Calculated properties

formula & system & functional & remark & result \\
\hline
an adlayer of Cp on Sc/Si-terminated ScSi(010) (axes c < a < b) & 1.16 nm² cell & optB88-vdW//rev-vdW-DF2 & not checked against measurements & mean reaction energy per adsorbate for forming the adlayer from CH4(g) and H2(g), at 0.9 nm⁻² 3.87 eV; mean reaction energy per adsorbate for forming the adlayer from CH4(g) and H2(g), at 1.7 nm⁻² 3.86 eV; mean reaction energy per adsorbate for forming the adlayer from CH4(g) and H2(g), at 2.6 nm⁻² 3.95 eV; mean reaction energy per adsorbate for forming the adlayer from CH4(g) and H2(g), at 3.4 nm⁻² 4.03 eV; mean reaction energy per adsorbate for forming the adlayer from CH4(g) and H2(g), at 4.3 nm⁻² 4.55 eV; mean reaction energy per adsorbate for forming the adlayer from CH4(g) and H2(g), at 5.2 nm⁻² 4.86 eV \\
an adlayer of atomic Si on Si-terminated hexagonal MoSi2(10-11) & 1.07 nm² cell & RPBE//rev-vdW-DF2 & not checked against measurements; at best metastable in rev-vdW-DF2 & mean reaction energy per adsorbate for forming the adlayer from SiH4(g) and H2(g), at 16.9 nm⁻² 0.19 eV \\